First-principles data

an As vacancy near where Al$_{2}$O$_{3}$ meets the cation-terminated (001) face of In$_{0.5}$Ga$_{0.5}$As (7.9 Å into the In0.5Ga0.5As from interface 1, the upper cation-terminated (001) face of In0.5Ga0.5As against Al2O3, at a site bonded to 2 Ga + 2 In) was studied in HISS (remark: one site in one model; shallow levels aren't counted), where its stable charge across the gap of In0.5Ga0.5As equals 1 e.